Calculated properties

Cu2Ni4Pd (Cm) / MACE-MPA-0 (machine-learned potential) / aggregate shear-wave velocity V_S: 2.720 km/s / elastic-constant Debye temperature T_D: 396.9 K
MgCd2Y3PtCu2 (Amm2) / MS-B86bl / volume per atom: 21.5 Å³ per atom
InAlS3 (Cmc21) / rVV10 / E_f: -0.95 eV/atom
HfNb11(010) surface (Cmmm), thickness t = 20.9 Å / PET-MAD-S 1.6 (machine-learned potential) / surface energy per unit area: 2.20 J m-2
SrRuO3 (R-3m) / DFT (r2SCAN) / calculated bandgap energy: 0.00 eV; vs lab value: SrRuO3 (phase not stated): band gap 0 eV (metallic, no gap)
Ba2ZnGa4Ge3 (P-4m2), neutral Ga-site vacancy (site 2 of 3), 30-atom supercell / r²SCAN+SOC / density of states within about 0.4 eV of the Fermi energy: 0.279 states/eV per atom
CdGaAsSe (R3m) / DFT (r2SCAN) / lattice parameter a: 4.117 Å / lattice parameter c: 20.87 Å / mass per unit volume: 5.466 g/cm3 / average nearest-neighbor distance: 2.502 Å / average distance from Ga to its 4 nearest neighbors: 2.480 Å
Y3Pt2Au3 (P31m) / DFT (r2SCAN) / density of states within about 0.4 eV of the Fermi energy: 0.531 states/eV per atom